Relaxed structures from a DFT study of these cases:
- bis(acetylacetonato)dioxomolybdenum adsorbed on a full inhibitor layer of aniline (bound by aniline + OH* → C6H6N* + H2O; 4.5 per nm²) on amorphous Al2O3 with 7.2 OH per nm²
- the reaction [C6H5N]H* + MoO2(acac)2 → [C6H5N]MoO2(acac)* + Hacac (MoO2(acac)2 = bis(acetylacetonato)dioxomolybdenum) at a full inhibitor layer of aniline (bound by aniline + OH* → C6H6N* + H2O; 4.5 per nm²) on amorphous Al2O3 with 7.2 OH per nm²
- the reaction O-H* + MoO2(acac)2 → O-MoO2(acac)* + Hacac (MoO2(acac)2 = bis(acetylacetonato)dioxomolybdenum) at a full inhibitor layer of aniline (bound by aniline + OH* → C6H6N* + H2O; 4.5 per nm²) on amorphous Al2O3 with 7.2 OH per nm²
- bis(acetylacetonato)dioxomolybdenum adsorbed on a full inhibitor layer of aniline (bound by aniline + OH* → C6H6N* + H2O; 4.5 per nm²), less one molecule per cell, on amorphous Al2O3 with 7.2 OH per nm²
- the reaction [C6H5N]H* + MoO2(acac)2 → [C6H5N]MoO2(acac)* + Hacac (MoO2(acac)2 = bis(acetylacetonato)dioxomolybdenum) at a full inhibitor layer of aniline (bound by aniline + OH* → C6H6N* + H2O; 4.5 per nm²), less one molecule per cell, on amorphous Al2O3 with 7.2 OH per nm²
- the reaction O-H* + MoO2(acac)2 → O-MoO2(acac)* + Hacac (MoO2(acac)2 = bis(acetylacetonato)dioxomolybdenum) at a full inhibitor layer of aniline (bound by aniline + OH* → C6H6N* + H2O; 4.5 per nm²), less one molecule per cell, on amorphous Al2O3 with 7.2 OH per nm²

They can include metastable forms and reference structures, such as a clean host or a free molecule. Learned potentials proposed many of the starting structures, and made any amorphous part.

A slab (Al36C24H34N4O57), relaxed in r2SCAN+rVV10 with the first 52 atoms held:
155
Lattice="10.3634 0 0 -0.0736 10.699 0 0 0 30" pbc="T T F"
H 0.559 4.656 6
H 9.607 0.713 6.199
H 5.632 10.403 6.731
O 0.467 5.129 6.829
O 9.748 10.666 6.761
H 9.216 6.821 7.071
O 5.081 10.394 7.52
H 5.85 3.325 7.611
H 1.074 0.032 7.696
O 8.667 6.339 7.703
O 9.895 2.857 7.856
O 7.309 9.059 7.923
O 7.394 1.112 8.008
O 5.21 2.731 8.013
O 2.407 3.369 8.13
Al 9.449 4.684 8.081
Al 1.776 5.05 8.104
O 2.843 6.349 8.106
Al 8.641 10.293 8.097
O 1.708 0.529 8.281
Al 1.059 2.227 8.485
Al 5.694 1.061 8.626
O 7.882 4.029 8.639
O 9.609 8.793 8.656
Al 8.473 2.212 8.85
Al 5.698 9.097 8.78
Al 8.071 7.672 8.858
O 3.776 9.044 9.201
Al 3.864 3.176 9.336
O 0.419 4.942 9.326
O 9.387 0.712 9.424
Al 3.141 7.388 9.432
O 4.031 1.361 9.509
O 6.329 7.542 9.528
Al 2.936 10.63 9.5
O 5.972 10.427 9.972
Al 6.879 4.149 10.114
O 0.801 2.328 10.245
O 5.134 4.168 10.174
Al 10.305 8.272 10.16
O 1.593 7.613 10.329
O 9.011 7.104 10.36
O 7.605 2.534 10.503
O 2.728 4.054 10.619
Al 0.226 0.58 10.739
O 4.096 6.629 10.674
Al 0.954 4.024 10.781
O 1.936 10.629 10.955
O 7.274 5.504 11.122
Al 5.875 6.843 11.183
O 9.971 9.604 11.252
Al 4.009 4.947 11.604
Al 5.885 10.108 11.643
Al 8.893 5.929 11.702
O 10.056 4.537 11.959
Al 8.003 1.805 12.088
Al 1.991 7.279 12.084
O 9.732 1.328 12.217
O 6.366 8.444 12.211
O 2.476 5.655 12.546
O 4.386 10.515 12.506
O 6.884 0.532 12.597
O 5.242 5.944 12.615
O 4.502 3.54 12.71
O 0.269 7.425 12.657
Al 2.54 10.388 12.72
Al 10.083 9.124 12.897
O 2.721 8.536 13.089
O 7.608 3.119 13.162
O 2.285 1.426 13.311
O 8.612 5.916 13.509
O 0.846 10.232 13.562
Al 0.352 1.203 13.734
Al 5.986 3.366 13.704
Al 3.482 2.579 13.776
Al 9.687 4.363 13.82
Al 7.071 8.514 13.901
Al 5.328 0.228 14.04
O 8.813 8.593 13.953
Al 2.281 5.368 14.287
Al 5.129 6.149 14.317
O 0.307 2.907 14.387
Al 9.956 7.041 14.44
O 5.069 1.92 14.468
O 0.564 5.514 14.509
H 1.264 3.259 14.624
O 2.643 3.749 14.733
O 3.496 6.579 14.832
O 6.496 7.13 14.794
O 6.581 9.987 14.844
O 9.309 0.966 14.942
O 6.031 4.7 14.888
O 3.735 10.074 14.906
Al 2.831 8.328 14.987
Al 7.629 5.607 15.089
O 0.965 8.051 15.189
O 8.653 4.12 15.336
H 3.487 10.529 15.729
Al 8.026 0.048 15.771
H 6.687 2.118 15.833
Al 9.148 2.526 15.914
O 8.87 6.686 15.877
H 0.769 8.372 16.079
H 2.015 2.392 16.247
N 7.369 1.725 16.478
H 1.558 6.132 16.633
H 9.158 6.636 16.798
N 3.049 8.401 16.851
H 4.093 1.372 17.014
C 1.995 1.769 17.128
H 5.649 3.656 17.065
N 8.742 9.758 17.065
H 6.292 8.726 17.26
H 3.537 9.18 17.273
H 9.685 10.068 17.279
N 10.035 2.371 17.507
C 3.18 1.204 17.581
C 2.035 6.288 17.591
C 6.856 2.029 17.785
C 2.802 7.449 17.825
C 7.049 8.203 17.838
C 8.369 8.685 17.846
C 0.822 1.714 17.9
C 5.967 3.096 17.939
H 9.387 2.421 18.287
H 1.225 4.466 18.346
H 5.7 6.657 18.433
C 6.722 7.019 18.481
C 1.822 5.341 18.583
C 9.318 7.988 18.618
H -0.022 8.355 18.666
C 3.239 0.533 18.798
H 7.914 0.459 18.799
C 7.244 1.301 18.912
C 0.889 1.006 19.117
C 3.316 7.603 19.13
H 4.179 0.14 19.164
C 5.473 3.43 19.192
C 7.683 6.301 19.193
H 4.764 4.246 19.285
C 8.977 6.811 19.273
H 3.919 8.477 19.351
C 2.074 0.431 19.552
H -0.003 0.938 19.734
H 7.423 5.373 19.685
H 9.742 6.283 19.831
C 2.344 5.513 19.86
C 3.088 6.661 20.12
C 6.757 1.654 20.167
C 5.873 2.716 20.316
H 2.015 10.605 20.501
H 2.176 4.77 20.631
H 7.066 1.078 21.031
H 3.511 6.823 21.106
H 5.489 2.977 21.294

A slab (Al36C34H48MoN4O63), relaxed in r2SCAN+rVV10 with the first 52 atoms held:
186
Lattice="10.3634 0 0 -0.0736 10.699 0 0 0 35" pbc="T T F"
H 0.559 4.656 6
H 9.607 0.713 6.199
H 5.632 10.403 6.731
O 0.467 5.129 6.829
O 9.748 10.666 6.761
H 9.216 6.821 7.071
O 5.081 10.394 7.52
H 5.85 3.325 7.611
H 1.074 0.032 7.696
O 8.667 6.339 7.703
O 9.895 2.857 7.856
O 7.309 9.059 7.923
O 7.394 1.112 8.008
O 5.21 2.731 8.013
O 2.407 3.369 8.13
Al 9.449 4.684 8.081
Al 1.776 5.05 8.104
O 2.843 6.349 8.106
Al 8.641 10.293 8.097
O 1.708 0.529 8.281
Al 1.059 2.227 8.485
Al 5.694 1.061 8.626
O 7.882 4.029 8.639
O 9.609 8.793 8.656
Al 8.473 2.212 8.85
Al 5.698 9.097 8.78
Al 8.071 7.672 8.858
O 3.776 9.044 9.201
Al 3.864 3.176 9.336
O 0.419 4.942 9.326
O 9.387 0.712 9.424
Al 3.141 7.388 9.432
O 4.031 1.361 9.509
O 6.329 7.542 9.528
Al 2.936 10.63 9.5
O 5.972 10.427 9.972
Al 6.879 4.149 10.114
O 0.801 2.328 10.245
O 5.134 4.168 10.174
Al 10.305 8.272 10.16
O 1.593 7.613 10.329
O 9.011 7.104 10.36
O 7.605 2.534 10.503
O 2.728 4.054 10.619
Al 0.226 0.58 10.739
O 4.096 6.629 10.674
Al 0.954 4.024 10.781
O 1.936 10.629 10.955
O 7.274 5.504 11.122
Al 5.875 6.843 11.183
O 9.971 9.604 11.252
Al 4.009 4.947 11.604
Al 5.91 10.068 11.631
Al 8.872 5.946 11.71
O 10.057 4.582 11.928
Al 7.989 1.793 12.078
Al 2.005 7.291 12.089
O 9.709 1.295 12.218
O 6.392 8.412 12.22
O 4.406 10.501 12.455
O 6.89 0.501 12.602
O 2.486 5.665 12.553
O 5.246 5.954 12.63
O 4.509 3.542 12.694
O 0.314 7.491 12.704
Al 2.566 10.403 12.734
Al 10.093 9.17 12.905
O 7.575 3.085 13.144
O 2.746 8.548 13.09
O 2.322 1.437 13.301
O 8.659 5.998 13.506
O 0.845 10.275 13.598
Al 0.364 1.262 13.713
Al 5.988 3.402 13.693
Al 3.504 2.596 13.779
Al 9.726 4.44 13.783
Al 7.092 8.447 13.917
Al 5.37 0.24 13.966
O 8.825 8.684 13.984
O 0.392 2.988 14.141
Al 2.317 5.381 14.298
Al 5.168 6.133 14.342
O 5.091 1.918 14.449
Al 9.983 7.066 14.438
H 1.303 3.286 14.474
O 0.606 5.547 14.551
O 2.73 3.778 14.772
O 3.528 6.59 14.849
O 6.568 9.946 14.823
O 3.707 10.152 14.81
O 6.023 4.678 14.916
O 6.513 7.117 14.894
O 9.309 1.097 15.015
Al 2.888 8.341 14.963
O 8.677 4.119 15.21
O 1.056 8.056 15.259
Al 7.607 5.586 15.416
H 3.414 10.636 15.594
Al 7.981 10.674 15.683
H 6.44 1.865 15.785
Al 8.793 2.564 15.947
O 8.937 6.784 15.898
H 0.859 8.26 16.181
N 7.18 1.586 16.435
H 1.378 3.246 16.488
H 9.355 6.634 16.76
N 3.352 8.548 16.79
H 9.938 10.101 16.816
H 3.416 1.948 16.854
N 8.981 9.771 16.901
H 4.002 9.299 16.983
H 5.312 3.353 17.106
H 1.94 6.255 17.072
C 1.383 2.464 17.234
O 7.492 5.002 17.273
C 2.539 1.731 17.454
C 6.599 1.751 17.738
N 9.424 2.938 17.695
H 6.736 8.579 17.751
C 5.608 2.716 17.933
C 2.492 6.573 17.949
C 3.258 7.755 17.908
C 0.242 2.239 18.009
C 8.842 8.975 18.013
O 9.914 5.715 18.223
C 7.597 8.454 18.403
C 2.594 0.803 18.488
Mo 8.724 4.535 18.458
H 0.574 9.01 18.505
H 7.8 0.249 18.69
H 3.51 0.261 18.691
C 7.016 0.98 18.823
C 9.952 8.693 18.829
C 0.294 1.298 19.04
H 1.784 4.922 19.098
C 2.397 5.816 19.107
C 3.929 8.116 19.1
H 4.562 9.001 19.098
C 5.023 2.878 19.182
C 1.472 0.605 19.285
H 4.252 3.631 19.304
H 9.774 1.109 19.637
C 7.46 7.801 19.618
H 6.486 7.414 19.889
O 7.425 4.735 19.982
C 9.805 8.053 20.047
C 6.423 1.143 20.069
O 9.892 3.893 20.137
H 1.421 10.582 20.092
C 5.419 2.087 20.253
C 3.051 6.197 20.274
C 3.821 7.357 20.252
C 8.551 7.628 20.469
H 0.326 7.866 20.649
H 6.754 0.52 20.893
H 4.359 7.676 21.141
H 4.953 2.208 21.224
H 2.954 5.608 21.18
C 7.393 4.512 21.252
H 5.288 4.822 21.288
H 3.421 10.28 21.343
C 9.673 3.665 21.361
H 8.432 7.146 21.433
H 1.38 3.511 21.791
C 6.152 4.988 21.93
H 0.483 2.01 21.993
C 8.434 3.947 21.964
H 6.237 6.07 22.076
C 0.439 3.093 22.151
C 3.211 10.511 22.392
H 3.207 0.893 22.495
H 0.006 5.969 22.751
C 1.918 9.866 22.792
O 0.871 10.558 22.834
H 6.017 4.515 22.901
H 8.31 3.777 23.024
H 2.798 7.884 23.019
H 4.048 10.129 22.978
C 1.894 8.471 23.084
H 0.321 3.266 23.22
H 10.208 9.49 23.216
C 0.704 7.853 23.382
O 9.943 8.531 23.457
C 0.562 6.391 23.594
H 1.529 5.9 23.659
H -0.021 6.194 24.495

A slab (Al36C29H40MoN4O61), relaxed in r2SCAN+rVV10 with the first 52 atoms held:
171
Lattice="10.3634 0 0 -0.0736 10.699 0 0 0 35" pbc="T T F"
H 0.559 4.656 6
H 9.607 0.713 6.199
H 5.632 10.403 6.731
O 0.467 5.129 6.829
O 9.748 10.666 6.761
H 9.216 6.821 7.071
O 5.081 10.394 7.52
H 5.85 3.325 7.611
H 1.074 0.032 7.696
O 8.667 6.339 7.703
O 9.895 2.857 7.856
O 7.309 9.059 7.923
O 7.394 1.112 8.008
O 5.21 2.731 8.013
O 2.407 3.369 8.13
Al 9.449 4.684 8.081
Al 1.776 5.05 8.104
O 2.843 6.349 8.106
Al 8.641 10.293 8.097
O 1.708 0.529 8.281
Al 1.059 2.227 8.485
Al 5.694 1.061 8.626
O 7.882 4.029 8.639
O 9.609 8.793 8.656
Al 8.473 2.212 8.85
Al 5.698 9.097 8.78
Al 8.071 7.672 8.858
O 3.776 9.044 9.201
Al 3.864 3.176 9.336
O 0.419 4.942 9.326
O 9.387 0.712 9.424
Al 3.141 7.388 9.432
O 4.031 1.361 9.509
O 6.329 7.542 9.528
Al 2.936 10.63 9.5
O 5.972 10.427 9.972
Al 6.879 4.149 10.114
O 0.801 2.328 10.245
O 5.134 4.168 10.174
Al 10.305 8.272 10.16
O 1.593 7.613 10.329
O 9.011 7.104 10.36
O 7.605 2.534 10.503
O 2.728 4.054 10.619
Al 0.226 0.58 10.739
O 4.096 6.629 10.674
Al 0.954 4.024 10.781
O 1.936 10.629 10.955
O 7.274 5.504 11.122
Al 5.875 6.843 11.183
O 9.971 9.604 11.252
Al 4.009 4.947 11.604
Al 5.909 10.069 11.631
Al 8.872 5.947 11.712
O 10.056 4.584 11.927
Al 7.99 1.792 12.077
Al 2.005 7.291 12.089
O 9.709 1.293 12.22
O 6.393 8.413 12.221
O 4.406 10.5 12.459
O 6.889 0.501 12.602
O 2.486 5.664 12.553
O 5.246 5.953 12.627
O 4.509 3.54 12.694
O 0.312 7.488 12.702
Al 2.564 10.401 12.731
Al 10.093 9.168 12.905
O 7.578 3.085 13.144
O 2.744 8.548 13.091
O 2.327 1.431 13.308
O 8.657 5.995 13.509
O 0.845 10.273 13.596
Al 0.365 1.26 13.717
Al 5.99 3.4 13.69
Al 3.507 2.594 13.78
Al 9.727 4.437 13.781
Al 7.094 8.451 13.918
Al 5.373 0.238 13.97
O 8.828 8.682 13.987
O 0.397 2.989 14.13
Al 2.318 5.379 14.297
Al 5.17 6.134 14.34
Al 9.985 7.066 14.44
O 5.093 1.917 14.45
H 1.307 3.286 14.464
O 0.607 5.545 14.549
O 2.731 3.776 14.772
O 3.53 6.589 14.846
O 6.577 9.951 14.826
O 3.724 10.138 14.823
O 6.026 4.679 14.909
O 6.514 7.119 14.89
O 9.318 1.101 15.029
Al 2.89 8.339 14.967
O 8.682 4.118 15.211
O 1.054 8.055 15.255
Al 7.61 5.587 15.403
H 3.436 10.618 15.611
Al 7.985 10.679 15.693
H 6.446 1.872 15.787
O 8.937 6.783 15.899
Al 8.798 2.57 15.96
H 0.862 8.257 16.179
N 7.184 1.594 16.441
H 1.356 3.206 16.467
H 3.384 1.895 16.836
H 9.344 6.643 16.768
N 3.324 8.532 16.803
N 8.967 9.772 16.925
H 9.927 10.097 16.861
H 1.967 6.195 17
H 3.952 9.292 17.028
H 5.276 3.327 17.095
C 1.363 2.443 17.233
O 7.472 5.002 17.258
C 2.513 1.703 17.454
C 6.596 1.757 17.742
N 9.418 2.957 17.713
H 6.694 8.595 17.717
C 5.581 2.699 17.926
C 2.464 6.523 17.906
C 3.195 7.728 17.912
C 0.232 2.255 18.033
C 8.793 8.988 18.041
O 9.858 5.748 18.262
C 7.535 8.471 18.395
C 2.576 0.803 18.512
Mo 8.684 4.548 18.465
H 0.508 9.034 18.604
H 3.488 0.26 18.718
H 7.833 0.298 18.708
C 7.028 1.005 18.834
C 9.875 8.717 18.897
H 1.76 4.836 19.004
C 0.292 1.341 19.089
C 2.338 5.751 19.051
C 3.788 8.101 19.141
C 4.98 2.847 19.17
H 4.387 9.007 19.18
C 1.467 0.641 19.334
H 4.188 3.579 19.283
C 7.359 7.821 19.607
H 9.778 1.18 19.703
H 6.374 7.437 19.849
O 7.359 4.73 19.963
C 6.418 1.153 20.072
C 9.69 8.077 20.11
C 5.384 2.066 20.245
O 9.839 3.924 20.17
H 1.434 10.639 20.16
C 2.912 6.146 20.255
C 3.639 7.334 20.284
C 8.423 7.648 20.49
H 0.187 7.887 20.743
H 6.755 0.537 20.899
H 4.898 2.167 21.208
C 7.309 4.533 21.238
H 5.199 4.811 21.222
H 2.787 5.546 21.15
H 4.104 7.67 21.206
C 9.602 3.733 21.394
H 8.279 7.151 21.443
H 1.175 2.871 21.599
C 6.045 4.991 21.883
C 8.352 4.007 21.975
H 6.108 6.074 22.027
C 0.373 3.237 22.237
H 0.751 4.061 22.849
H 0.041 2.451 22.917
H 5.894 4.518 22.852
H 8.218 3.856 23.037
